formula; space group; method; volume-normalised absorption cross-section of a small spherical particle in water over 400–700 nm [μm²/μm³]; volume-normalised absorption cross-section of a small spherical particle in water over 700–1350 nm [μm²/μm³]
tetragonal SiVZr; P4/nmm, tetragonal; r2SCAN; 14; 4.4